Calculated properties

## a-SiO2 with 4.1 F/nm², etch step (*O)2SiF2 + F(g) → (*O)SiF3 + *O• (F• breaking the Si-O back bond, from the Si side), initial first coordination shell of one Si: F at 1.56, 1.58 Å and O at 1.60, 1.61 Å, in-plane cell area 1.45 nm²
r2SCAN+rVV10 results
remark: one patch of a glass that a learned potential made; one site of one small amorphous model; the surface is metastable, as it has a lower form
length of the new Si-F bond in the product: 1.56 Å

## bare (111)-oriented Cu2O surface, ordered monolayer of the carboxylic acid C7H5F9O2 (R-COOH → RCOO* + H*, R = 1H,1H,2H,2H-perfluorohexyl, H* on a surface anion), grafting density 3.23 molecules/nm², 1 per simulation cell
rev-vdW-DF2 results
remark: a non-stoichiometric surface may be more stable; protons moved, so the layer isn't quite the equation's product; includes a rearrangement of the surface
number of gauche bonds in the tails: 0 per cell
mean number of bonds to the surface: 1 per molecule
bond length from the molecule's O to the surface's Cu: 1.87 Å

## amorphous InGaZnO4 quenched at 270 K/ps, O atom (bonded to 2 Ga and 1 Zn; 3.09 Å from the defect) at an O vacancy holding one H (charge +1; as H on metal; the missing O was bonded to 2 In, 1 Ga and 1 Zn; nearest metals Ga at 1.8 Å, Zn at 2.2 Å, In at 2.6 Å, In at 2.8 Å and Ga at 3.3 Å)
r2SCAN results
remark: such values missed their lab check; a learned potential made the glass
quadrupole coupling C_Q of ¹⁷O: 5.20 MHz
field-gradient asymmetry η: 0.45

## amorphous In-Ga-Zn oxide (In:Ga:Zn = 1:1:2), O atom (neighbours Zn at 1.95 Å (which has 5 O), Zn at 1.96 Å (4 O), Zn at 2.07 Å (4 O), In at 2.20 Å (4 O); 3.38 Å from the defect) at an O vacancy (charge 0; the missing O was bonded to 2 In and 2 Zn; nearest metals Zn at 1.7 Å, In at 1.7 Å, In at 2.3 Å, Zn at 3.0 Å and Ga at 3.5 Å)
LAK with a full core hole on r2SCAN geometries results
remark: such values missed their lab check; a learned potential made the glass; the structure isn't a minimum in HSE06
shift of the onset of the O K-edge absorption (relative to the same atom without the defect): -0.04 eV
shift of the centroid of the O K-edge absorption (relative to the same atom without the defect): 0.13 eV

## a-InGaZnO (In:Ga:Zn = 2:2:1), In atom (with a share of the trapped electrons; neighbours O at 2.10, 2.15, 2.21 and 2.53 Å; nearest metal In at 2.83 Å; 4.74 Å from the defect) at interstitial H (charge -1; as a hydroxyl; nearest metals Ga at 2.4 Å, In at 2.6 Å, In at 2.7 Å, In at 3.2 Å and In at 3.2 Å)
r2SCAN results
remark: not checked against measurements; a learned potential made the glass; metals trap two of the electrons, and in HSE06 such forms are almost never as stable as charge +1; includes a lasting rearrangement of the glass; without the cell's charged background, about 0.2 eV higher per unit of positive charge; with the core hole its sign may differ
initial-state In 1s binding-energy shift (relative to its element's mean in the defect-free film): 0.09 eV
initial-state In 1s binding-energy shift (relative to the same atom without the defect): 0.18 eV

## the gas-phase dissociative electron attachment e⁻ + RuH2(PF3)2 → RuH2(PF3) + PF3⁻
ωB97M-V//ωB97X-D3(BJ) results
remark: not checked against measurements
thermochemical threshold energy at 0 K: 1.98 eV

## isolated neutral Se–Cd atom pair, lowest-energy state found, separate α and β spatial orbitals
scalar-relativistic r2SCAN results
expectation value of S² (1.3 Å apart): 0.00
expectation value of S² (1.4 Å apart): 0.00
expectation value of S² (1.5 Å apart): 0.00
expectation value of S² (1.6 Å apart): 0.00
expectation value of S² (1.8 Å apart): 0.00
expectation value of S² (2 Å apart): 0.00

## chd adsorbed on Ir(211), chd: 1,3-cyclohexadiene
detailed balance with unit sticking on RPBE//rev-vdW-DF2 results
remark: the same calculation in rev-vdW-DF2 missed its lab check on binding energies
log10 of the desorption rate constant in s⁻¹ (200 °C): -2.9
log10 of the desorption rate constant in s⁻¹ (300 °C): 0.7
log10 of the desorption rate constant in s⁻¹ (400 °C): 3.3

## V_O containing one H in amorphous In_2Ga_1Zn_2O_x, charge +1, H coordinated by Zn at 1.69 Å and In at 1.95 Å, nearest-neighbour O of H at 2.68 Å
r2SCAN results
remark: a learned potential made the glass; this method's wavenumbers just missed their lab check
highest harmonic wavenumber of H: 1348 cm-1
Bader charge of H: -0.47 e

## CHCC(ads) → CH(ads) + C2(ads) on Al3Ti(110) with Al termination
rev-vdW-DF2 results
remark: this method missed its lab check
activation barrier from the adsorbed reactant: 1.68 eV

## fluorinated m-HfO2(-111), F areal density 18.3 × 10¹⁴ cm⁻², reaction Hf* + F* + H2(g) → HfH* + HF(g) at a top Hf atom (originally bonded to already come out onto the surface, 6.3 Å from its site, and has 6 F), reconstructed surface, 1.31 nm² cell
HSE06-D3(BJ)//r2SCAN+rVV10 results
remark: not checked against measurements; the surface has many rebuilt forms, and lower ones may exist; the surface is metastable, as it has a lower form
reaction energy of the ligand's uptake: 2.09 eV

## isolated neutral Cu–Tc atom pair, ΔE = E_pair − ΣE_atom, lowest electronic state identified
scalar-relativistic r2SCAN results
remark: not checked against measurements; r2SCAN's free Tc atom has a configuration that isn't the lowest in CCSD(T)
interaction energy (0.9 Å apart): 193.4 eV
interaction energy (1 Å apart): 118.9 eV
interaction energy (1.1 Å apart): 73.73 eV
interaction energy (1.2 Å apart): 45.90 eV
interaction energy (1.3 Å apart): 28.74 eV
interaction energy (1.4 Å apart): 17.83 eV